| compound | symmetry | system | method | result |
|---|---|---|---|---|
| MgCdS2 | R3m | +3% biaxial strain in the (10-10) plane | PBE | ΔE vs. the undeformed cell 11.10 meV atom⁻¹; average in-plane stress (σxx + σyy)/2 (tensile > 0) 2.331 GPa |
| hexagonal ZrScInC | P-6m2 | (10-10) biaxial strain, ε = -2% | PET-MAD-S 1.6 (machine-learned potential) | ΔE vs. the undeformed cell 9.994 meV atom⁻¹; average in-plane stress (σxx + σyy)/2 (tensile > 0) -4.514 GPa |
| NaLiS2 | P63/mmc | +1.5% biaxial strain in the (0001) plane | PET-OMAD-S (machine-learned potential) | ΔE vs. the undeformed cell 1.845 meV atom⁻¹; average in-plane stress (σxx + σyy)/2 (tensile > 0) 1.017 GPa |
| zirconium(IV) sulfide (ZrS2) | - | sheet, uniaxial strain εxx = -1.5%, x ∥ shortest lattice vector | WC | ΔE vs. the undeformed cell 2.376 meV atom⁻¹; uniaxial stress (tension positive) -1.196 N/m |